| Compound | Case | Method | Remark | Result |
|---|---|---|---|---|
| protonolysis reaction SiBr$_{2}$(OCH$_{3}$)$_{2}$(g) + CH$_{3}$OH(g) → SiBr(OCH$_{3}$)$_{3}$(g) + HBr(g) | - | ωB97M-V//ωB97X-D3(BJ) | - | molar reaction enthalpy Δ$_{r}$H at T = 298 K -30.9 kJ/mol; Gibbs free energy of reaction at 100 °C and 1 bar -24.5 kJ/mol; Gibbs free energy of reaction at 200 °C and 1 bar -22.4 kJ/mol; Gibbs free energy of reaction at 300 °C and 1 bar -20.3 kJ/mol; Gibbs free energy of reaction at 400 °C and 1 bar -18.2 kJ/mol |
| the gas-phase ligand exchange ReCl5 + SiH2Cl2 → ReHCl4 + SiHCl3 | - | PBE0-D3(BJ)//ωB97X-D3(BJ) | not checked against measurements; strong spin-orbit coupling is left out | molar reaction enthalpy Δ$_{r}$H at T = 298 K -31.3 kJ/mol |
| protonolysis reaction Ta(OH)Cl$_{4}$(g) + H$_{2}$O(g) → Ta(OH)$_{2}$Cl$_{3}$(g) + HCl(g) | - | r²SCAN-D4//ωB97X-D3(BJ) | the same calculation in ωB97M-V missed its lab check on transition metals' reaction enthalpies | molar reaction enthalpy Δ$_{r}$H at T = 298 K -0.9 kJ/mol |
| gas-phase reaction MoH2Cp2 + Si(OCH3)(OSiH3)3 → MoH2(CH3O)Cp + Si(OSiH3)3(cyclo[CHCHCHCHCH]) | second reactant: a molecular model of a methoxy group; surface modeled: silica | r²SCAN-D4//ωB97X-D3(BJ) | not checked against measurements | molar reaction enthalpy Δ$_{r}$H at T = 298 K 216.2 kJ/mol |
| the gas-phase protolysis Pt(CH3)2(cod) + HBr → Pt(CH3)(cod)Br + CH4 | cod: 1,5-cyclooctadiene | ωB97M-V//ωB97X-D3(BJ) | this method missed its lab check on transition metals' reaction enthalpies | molar reaction enthalpy Δ$_{r}$H at T = 298 K -141.7 kJ/mol; Gibbs free energy of reaction at 100 °C and 1 bar -140.2 kJ/mol; Gibbs free energy of reaction at 200 °C and 1 bar -139.3 kJ/mol; Gibbs free energy of reaction at 300 °C and 1 bar -138.1 kJ/mol; Gibbs free energy of reaction at 400 °C and 1 bar -136.7 kJ/mol |
| gas-phase ligand-exchange reaction Ta(CH$_{3}$)$_{2}$Br$_{3}$ + Al(CH$_{3}$)$_{3}$ → Ta(CH$_{3}$)$_{3}$Br$_{2}$ + Al(CH$_{3}$)$_{2}$Br | - | r²SCAN-D4//ωB97X-D3(BJ) | not checked against measurements | molar reaction enthalpy Δ$_{r}$H at T = 298 K -19.0 kJ/mol |
| gas-phase oxidative addition of HI to Cu(acac) to give CuH(acac)I | acac: acetylacetonate | r²SCAN-D4//ωB97X-D3(BJ) | the same calculation in ωB97M-V missed its lab check on transition metals' reaction enthalpies; a species has a lower, rearranged form; a species is a high-lying triplet, not what would really form | molar reaction enthalpy Δ$_{r}$H at T = 298 K 7.6 kJ/mol |
| gas-phase protolysis Ti(N(CH3)2)3Cp + N2H4 → Ti(N(CH3)2)2(NH2NH)Cp + HN(CH3)2 | - | r²SCAN-D4//ωB97X-D3(BJ) | the same calculation in ωB97M-V missed its lab check on transition metals' reaction enthalpies | molar reaction enthalpy Δ$_{r}$H at T = 298 K -11.9 kJ/mol |
| gas-phase ligand-exchange reaction RhHF$_{5}$ + SiH$_{4}$ → RhH$_{2}$F$_{4}$ + SiH$_{3}$F | - | PW6B95-D3(BJ)//ωB97X-D3(BJ) | not checked against measurements; a species has a lower, rearranged form; a species is a high-lying quartet, not what would really form | molar reaction enthalpy Δ$_{r}$H at T = 298 K -190.3 kJ/mol |
| gas-phase ligand exchange Cu(iPr-amd) + BCl3 → CuCl + BCl2N(C(CH3)(NCH(CH3)2))(CH(CH3)2) | iPr-amd: N,N'-diisopropylacetamidinate | PW6B95-D3(BJ)//ωB97X-D3(BJ) | not checked against measurements | molar reaction enthalpy Δ$_{r}$H at T = 298 K -129.3 kJ/mol |
| gas-phase ligand exchange Pt(CH3)3Cp + SiH3N(CH3)2 → Pt(N(CH3)2)(CH3)2Cp + SiH3CH3 | - | PBE0-D3(BJ)//ωB97X-D3(BJ) | not checked against measurements | molar reaction enthalpy Δ$_{r}$H at T = 298 K 69.1 kJ/mol |
| gas-phase ligand-exchange reaction VOCl$_{3}$ + SiH$_{2}$Cl$_{2}$ → VH(O)Cl$_{2}$ + SiHCl$_{3}$ | - | CCSD(T)//ωB97X-D3(BJ) | not checked against measurements | molar reaction enthalpy Δ$_{r}$H at T = 298 K 39.0 kJ/mol |
| protonolysis reaction PtF$_{6}$(g) + CH$_{3}$CH$_{2}$OH(g) → Pt(CH$_{3}$CH$_{2}$O)F$_{5}$(g) + HF(g) | - | PW6B95-D3(BJ)//ωB97X-D3(BJ) | the same calculation in ωB97M-V missed its lab check on transition metals' reaction enthalpies; strong spin-orbit coupling is left out | molar reaction enthalpy Δ$_{r}$H at T = 298 K -162.0 kJ/mol |
| silyl-transfer reaction Ta(CH$_{3}$O)$_{5}$ + Si$_{2}$H$_{6}$ → Ta(CH$_{3}$O)$_{4}$(SiH$_{3}$) + SiH$_{3}$OCH$_{3}$ in the gas phase | - | r²SCAN-D4//ωB97X-D3(BJ) | not checked against measurements | molar reaction enthalpy Δ$_{r}$H at T = 298 K 44.9 kJ/mol |
| protonolysis reaction Al(CH$_{3}$)$_{2}$Cl(g) + CH$_{3}$CH$_{2}$OH(g) → Al(CH$_{3}$CH$_{2}$O)(CH$_{3}$)Cl(g) + CH$_{4}$(g) | - | ωB97M-V//ωB97X-D3(BJ) | - | molar reaction enthalpy Δ$_{r}$H at T = 298 K -140.1 kJ/mol; Gibbs free energy of reaction at 100 °C and 1 bar -128.5 kJ/mol; Gibbs free energy of reaction at 200 °C and 1 bar -124.8 kJ/mol; Gibbs free energy of reaction at 300 °C and 1 bar -120.9 kJ/mol; Gibbs free energy of reaction at 400 °C and 1 bar -116.8 kJ/mol |
| gas-phase ligand-exchange reaction ScHCl$_{2}$ + BH$_{3}$ → ScH$_{2}$Cl + BH$_{2}$Cl | - | PW6B95-D3(BJ)//ωB97X-D3(BJ) | not checked against measurements | molar reaction enthalpy Δ$_{r}$H at T = 298 K 127.6 kJ/mol |
| gas-phase ligand-exchange reaction ScHCl$_{2}$ + AlH$_{3}$ → ScH$_{2}$Cl + AlH$_{2}$Cl | - | PBE0-D3(BJ)//ωB97X-D3(BJ) | not checked against measurements | molar reaction enthalpy Δ$_{r}$H at T = 298 K 65.9 kJ/mol |
| insertion reaction SnCl$_{2}$ + SiHCl → Sn(SiHCl$_{2}$)Cl in the gas phase | - | ωB97M-V//ωB97X-D3(BJ) | - | molar reaction enthalpy Δ$_{r}$H at T = 298 K -145.3 kJ/mol; Gibbs free energy of reaction at 100 °C and 1 bar -84.8 kJ/mol; Gibbs free energy of reaction at 200 °C and 1 bar -67.6 kJ/mol; Gibbs free energy of reaction at 300 °C and 1 bar -50.4 kJ/mol; Gibbs free energy of reaction at 400 °C and 1 bar -33.2 kJ/mol |
| abstraction reaction Ti(CH$_{3}$)Cl$_{3}$ + CH$_{3}$ → Ti(CH$_{2}$)Cl$_{3}$ + CH$_{4}$ in the gas phase | - | ωB97M-V//ωB97X-D3(BJ) | this method missed its lab check on transition metals' reaction enthalpies | molar reaction enthalpy Δ$_{r}$H at T = 298 K -23.3 kJ/mol; Gibbs free energy of reaction at 100 °C and 1 bar -29.5 kJ/mol; Gibbs free energy of reaction at 200 °C and 1 bar -30.5 kJ/mol; Gibbs free energy of reaction at 300 °C and 1 bar -31.4 kJ/mol; Gibbs free energy of reaction at 400 °C and 1 bar -32.0 kJ/mol |
| protonolysis reaction Sn(CH$_{3}$)$_{4}$(g) + HCl(g) → Sn(CH$_{3}$)$_{3}$Cl(g) + CH$_{4}$(g) | - | r²SCAN-D4//ωB97X-D3(BJ) | - | molar reaction enthalpy Δ$_{r}$H at T = 298 K -136.5 kJ/mol |
| protonolysis reaction Sn(CH$_{3}$)F$_{3}$(g) + HF(g) → SnF$_{4}$(g) + CH$_{4}$(g) | - | PW6B95-D3(BJ)//ωB97X-D3(BJ) | - | molar reaction enthalpy Δ$_{r}$H at T = 298 K -17.8 kJ/mol |
| gas-phase protolysis WH2Cp2 + HBr → WHCp2Br + H2 | - | PW6B95-D3(BJ)//ωB97X-D3(BJ) | the same calculation in ωB97M-V missed its lab check on transition metals' reaction enthalpies | molar reaction enthalpy Δ$_{r}$H at T = 298 K -74.6 kJ/mol |
| gas-phase protolysis W((CH3)3CN)2(N(CH3)2)2 + N2H4 → W((CH3)3CN)2(N(CH3)2)(NH2NH) + HN(CH3)2 | - | r²SCAN-D4//ωB97X-D3(BJ) | the same calculation in ωB97M-V missed its lab check on transition metals' reaction enthalpies | molar reaction enthalpy Δ$_{r}$H at T = 298 K 0.3 kJ/mol |
| silyl-transfer reaction SiF$_{4}$ + SiH$_{2}$Cl$_{2}$ → SiHCl$_{2}$SiF$_{3}$ + HF in the gas phase | - | CCSD(T)//ωB97X-D3(BJ) | not checked against measurements | molar reaction enthalpy Δ$_{r}$H at T = 298 K 173.0 kJ/mol |
| formation of In(N(CH$_{3}$)$_{2}$)Cl$_{2}$ and Al(N(CH$_{3}$)$_{2}$)2Cl from InCl$_{3}$ and Al(N(CH$_{3}$)$_{2}$)3 via gas-phase ligand exchange | - | ωB97M-V//ωB97X-D3(BJ) | not checked against measurements | molar reaction enthalpy Δ$_{r}$H at T = 298 K 5.9 kJ/mol; Gibbs free energy of reaction at 100 °C and 1 bar -3.4 kJ/mol; Gibbs free energy of reaction at 200 °C and 1 bar -5.5 kJ/mol; Gibbs free energy of reaction at 300 °C and 1 bar -7.5 kJ/mol; Gibbs free energy of reaction at 400 °C and 1 bar -9.5 kJ/mol |
| protonolysis reaction Ta(CH$_{3}$O)$_{2}$F$_{3}$(g) + CH$_{3}$OH(g) → Ta(CH$_{3}$O)$_{3}$F$_{2}$(g) + HF(g) | - | PBE0-D3(BJ)//ωB97X-D3(BJ) | the same calculation in ωB97M-V missed its lab check on transition metals' reaction enthalpies | molar reaction enthalpy Δ$_{r}$H at T = 298 K 24.4 kJ/mol |
| gas-phase ligand-exchange reaction TaF$_{5}$ + In(CH$_{3}$)$_{3}$ → Ta(CH$_{3}$)F$_{4}$ + In(CH$_{3}$)$_{2}$F | - | PW6B95-D3(BJ)//ωB97X-D3(BJ) | not checked against measurements | molar reaction enthalpy Δ$_{r}$H at T = 298 K 40.9 kJ/mol |
| the gas-phase ligand exchange GaH2(CH3) + AlH3 → GaH3 + AlH2(CH3) | - | CCSD(T)//ωB97X-D3(BJ) | not checked against measurements | molar reaction enthalpy Δ$_{r}$H at T = 298 K -7.2 kJ/mol |
| protonolysis reaction Mo(NH$_{2}$)Cl$_{4}$(g) + NH$_{3}$(g) → Mo(NH$_{2}$)$_{2}$Cl$_{3}$(g) + HCl(g) | - | PBE0-D3(BJ)//ωB97X-D3(BJ) | the same calculation in ωB97M-V missed its lab check on transition metals' reaction enthalpies | molar reaction enthalpy Δ$_{r}$H at T = 298 K 19.2 kJ/mol |
| gas-phase reaction Al(CH3CH(CH3)O)(CH3)2 + B(OH)(OSiH3)2 → Al(OB(OSiH3)2)(CH3)2 + CH3CH(CH3)OH | second reactant: a molecular model of boron's hydroxyl; surface modeled: silica | CCSD(T)//ωB97X-D3(BJ) | not checked against measurements; the new group bends back onto the metal, which a surface may not allow | molar reaction enthalpy Δ$_{r}$H at T = 298 K -30.0 kJ/mol |
| vapor-phase conversion of Pt(CH$_{2}$CHCH$_{2}$)$_{2}$ into PtH(CH$_{2}$CHCH$_{2}$)$_{2}$(SiH$_{3}$) via SiH$_{4}$ oxidative addition | - | r²SCAN-D4//ωB97X-D3(BJ) | the same calculation in ωB97M-V missed its lab check on transition metals' reaction enthalpies | molar reaction enthalpy Δ$_{r}$H at T = 298 K -24.2 kJ/mol |
| gas-phase ligand-exchange reaction MoH$_{3}$Cl$_{2}$ + AlH$_{3}$ → MoH$_{4}$Cl + AlH$_{2}$Cl | - | r²SCAN-D4//ωB97X-D3(BJ) | not checked against measurements | molar reaction enthalpy Δ$_{r}$H at T = 298 K -7.9 kJ/mol |